Simulation summary

## amorphous SiO2 with 4.1 × 10¹⁴ Si-CH3 groups/cm², etch step (*O)3Si(CH3) + HF(g) + H2O(g) → (*O)2SiF(CH3) + *OH + H2O(g) (HF breaking the Si-O back bond, with H2O as the proton's relay), at the Si that starts bonded to O at 1.61, O at 1.64, O at 1.66 and C at 1.84 Å, whose 1.66 Å bond breaks, 1.45 nm² cell
HSE06-D3(BJ)//r2SCAN+rVV10 results
remark: may include the release of crowding strain; one patch of a glass that a learned potential made; one site of one small amorphous model
theoretical band gap E_g of the thin slab after reaction (surface states included, any gas-phase product removed): 6.67 eV
vacuum-aligned highest occupied level of the product slab, free of gaseous products: -7.76 eV
lowest unoccupied orbital energy ε_LUMO of the slab relative to E_vac (post-step, any volatile product removed): -1.10 eV

## bare α-Al2O3(0001) slab, etch step SF4(g) → F (on 1 Al) + SF3 (near the surface, with no covalent bond to it), where the SF3 is held as a cation (SF4 breaking its S-F bond), 1.37 nm² cell
HSE06-D3(BJ)//r2SCAN+rVV10 results
theoretical initial thin-slab band gap including surface states: 6.16 eV
E_HOMO (slab, before reaction, vs. vacuum): -7.44 eV
E_LUMO (slab, before reaction, vs. vacuum): -1.28 eV
theoretical transition-state bandgap of the thin slab with surface states: 4.52 eV
theoretical band gap of the thin slab with adsorbed products, including surface states: 5.13 eV

## amorphous Si2N2O with 1.7 × 10¹⁴ NH2/cm², 3.4 × 10¹⁴ OH/cm² and 3.4 × 10¹⁴ NH/cm², etch step (*NH)2(*O)SiF + HCl(g) → (*NH)(*O)SiClF + *NH2 (HCl breaking the Si-N back bond), at the Si that starts bonded to F at 1.59, O at 1.64, N at 1.69 and N at 1.71 Å, whose 1.71 Å bond breaks, 1.18 nm² cell
HSE06-D3(BJ)//r2SCAN+rVV10 results
remark: one patch of a glass that a learned potential made; one site of one small amorphous model; the surface is metastable, as it has a lower form
theoretical initial thin-slab band gap including surface states: 5.19 eV
E_HOMO (slab, before reaction, vs. vacuum): -6.20 eV
E_LUMO (slab, before reaction, vs. vacuum): -1.01 eV

## Si(111) with a monolayer of H (one on each outermost Si atom), etch step (*Si)SiH2(OH) + HCl(g) → *SiH + SiH2Cl(OH)(g) (HCl breaking the last Si-Si back bond), 1.15 nm² cell
HSE06-D3(BJ)//r2SCAN+rVV10 results
remark: its k-points omit Γ, so the gap may be too wide
theoretical initial thin-slab band gap including surface states: 1.85 eV
E_HOMO (slab, before reaction, vs. vacuum): -5.49 eV
E_LUMO (slab, before reaction, vs. vacuum): -3.64 eV
theoretical transition-state bandgap of the thin slab with surface states: 1.86 eV
theoretical band gap E_g of the thin slab after reaction (surface states included, any gas-phase product removed): 1.85 eV
vacuum-aligned highest occupied level of the product slab, free of gaseous products: -5.30 eV

## H-covered Si(001)-2×1, reaction SiH3CH3(g) + H* → SiH2CH3* + H2(g) (exchange with a surface group; the two bonds swap partners) at a surface Ge atom next to Ge, 2.36 nm² cell
HSE06-D3(BJ)//r2SCAN+rVV10 results
remark: its k-points omit Γ, so the gap may be too wide
theoretical band gap of the thin slab before the reaction step (surface states included): 2.42 eV
pre-reaction HOMO level of the slab relative to E_vac: -5.62 eV
pre-reaction slab LUMO (vs. vacuum): -3.20 eV
theoretical transition-state bandgap of the thin slab with surface states included: 1.77 eV
theoretical band gap of the thin slab after the reaction step (surface states included, any gas-phase product removed): 2.42 eV
E_HOMO (slab, vs. vacuum, after reaction, any gas product removed): -5.49 eV

## clean rutile SnO2(110) surface, etch step CH3Cl(g) → CH3 (on 1 O) + Cl (on 1 Sn) (CH3Cl breaking its C-Cl bond), 1.29 nm² cell
HSE06-D3(BJ)//r2SCAN+rVV10 results
remark: sensitive to the slab's thickness
theoretical initial thin-slab band gap including surface states: 2.39 eV
E_HOMO (slab, before reaction, vs. vacuum): -8.66 eV
E_LUMO (slab, before reaction, vs. vacuum): -6.28 eV
theoretical transition-state bandgap of the thin slab with surface states: 2.24 eV
theoretical band gap of the thin slab with adsorbed products, including surface states: 2.32 eV

## bare (110) surface of GaAs, etch step HBr(g) → Br (on 1 Ga) + H (on 1 As) (HBr splitting its H-Br bond, starting over Ga and As), 1.35 nm² cell
HSE06-D3(BJ)//r2SCAN+rVV10 results
remark: its k-points omit Γ, so the gap may be too wide
theoretical initial thin-slab band gap including surface states: 2.02 eV
E_HOMO (slab, before reaction, vs. vacuum): -5.70 eV
E_LUMO (slab, before reaction, vs. vacuum): -3.68 eV
theoretical band gap of the thin slab with adsorbed products, including surface states: 2.02 eV

## AlN(0001), with three F for every four top Al atoms, etch step *AlF + HF(g) → *AlF-F + H (on 1 N) (HF splitting its H-F bond), at a site with one N that starts bonded to Al at 1.91, Al at 1.91, Al at 1.91 and Al at 1.91 Å, 1.00 nm² cell
r2SCAN+rVV10 results
remark: one edge is a state of the slab's back; the polar slab has an unscreened field; the saddle covers only a later part of the step
theoretical transition-state bandgap of the thin slab with surface states: 3.42 eV

## Ge(111), with one H on each top Ge atom, etch step (*Ge)3GeH + HF(g) + HF(g) → (*Ge)3GeF + HF(g) + H2(g) (HF replacing H, with a second HF as the proton's relay), 1.25 nm² cell
HSE06-D3(BJ)//r2SCAN+rVV10 results
remark: its k-points omit Γ, so the gap may be too wide
theoretical initial thin-slab band gap including surface states: 1.82 eV
E_HOMO (slab, before reaction, vs. vacuum): -4.88 eV
E_LUMO (slab, before reaction, vs. vacuum): -3.06 eV
theoretical transition-state bandgap of the thin slab with surface states: 1.69 eV
theoretical band gap E_g of the thin slab after reaction (surface states included, any gas-phase product removed): 1.81 eV
vacuum-aligned highest occupied level of the product slab, free of gaseous products: -5.17 eV

## β-Si3N4(0001) (NH2: 6.0 nm⁻², NH: 6.0 nm⁻²), etch step (*N)2(*NH)Si(SH) + HF(g) → (*N)2(*NH)SiF + H2S(g) (HF replacing SH), 1.50 nm² cell
HSE06-D3(BJ)//r2SCAN+rVV10 results
theoretical initial thin-slab band gap including surface states: 4.36 eV
E_HOMO (slab, before reaction, vs. vacuum): -5.16 eV
E_LUMO (slab, before reaction, vs. vacuum): -0.80 eV
theoretical transition-state bandgap of the thin slab with surface states: 4.32 eV
theoretical band gap E_g of the thin slab after reaction (surface states included, any gas-phase product removed): 4.30 eV
vacuum-aligned highest occupied level of the product slab, free of gaseous products: -5.05 eV

## clean a-InGaZnO4 surface, etch step *ZnF + HF(g) → *ZnF-F + H (on 1 O) (HF splitting its H-F bond; once the site has reacted with 1 HF), at a site with one Zn that starts bonded to F at 1.96, O at 1.96, O at 1.98 and O at 2.04 Å, 1.16 nm² cell
HSE06-D3(BJ)//r2SCAN+rVV10 results
remark: one patch of a glass that a learned potential made; the reference surface relaxed to a lower form
theoretical initial thin-slab band gap including surface states: 2.84 eV
E_HOMO (slab, before reaction, vs. vacuum): -7.78 eV
E_LUMO (slab, before reaction, vs. vacuum): -4.94 eV
theoretical band gap of the thin slab with adsorbed products, including surface states: 2.63 eV

## clean AlN(11-20), neutral Y atom on Al's site, 1.07 nm² cell
HSE06-D3(BJ)//r2SCAN+rVV10 results
remark: its k-points omit Γ, so the gap may be too wide
theoretical gap of the thin slab with its surface states (with Y in the fifth atomic layer): 4.77 eV
highest occupied level of the slab (with Y in the fifth atomic layer, relative to vacuum): -6.56 eV
lowest unoccupied level of the slab (with Y in the fifth atomic layer, relative to vacuum): -1.80 eV

## pristine (101) facet of anatase TiO2, etch step SF4(g) → F (on 1 Ti) + SF3 (on 1 O) (SF4 breaking its S-F bond), 1.16 nm² cell
HSE06-D3(BJ)//r2SCAN+rVV10 results
theoretical initial thin-slab band gap including surface states: 4.04 eV
E_HOMO (slab, before reaction, vs. vacuum): -8.58 eV
E_LUMO (slab, before reaction, vs. vacuum): -4.54 eV
theoretical band gap of the thin slab with adsorbed products, including surface states: 4.03 eV

## H-terminated 4H-SiC(0001) (one H per surface Si atom), etch step (*C)3SiH + I(g) → (*C)3Si• + HI(g) (I• taking H), 0.98 nm² cell
HSE06-D3(BJ)//r2SCAN+rVV10 results
remark: on the hexagonally stacked one of this polytype's two terraces
theoretical initial thin-slab band gap including surface states: 3.44 eV
E_HOMO (slab, before reaction, vs. vacuum): -6.51 eV
E_LUMO (slab, before reaction, vs. vacuum): -3.07 eV
theoretical band gap E_g of the thin slab after reaction (surface states included, any gas-phase product removed): 2.21 eV
vacuum-aligned highest occupied level of the product slab, free of gaseous products: -5.64 eV
lowest unoccupied orbital energy ε_LUMO of the slab relative to E_vac (post-step, any volatile product removed): -3.43 eV

## bare (100) surface of MgO, etch step HCl(g) → Cl (on 1 Mg) + H (on 1 O) (HCl splitting its H-Cl bond, starting over Mg and O), 1.41 nm² cell
HSE06-D3(BJ)//r2SCAN+rVV10 results
theoretical initial thin-slab band gap including surface states: 4.86 eV
E_HOMO (slab, before reaction, vs. vacuum): -6.12 eV
E_LUMO (slab, before reaction, vs. vacuum): -1.26 eV
theoretical band gap of the thin slab with adsorbed products, including surface states: 4.90 eV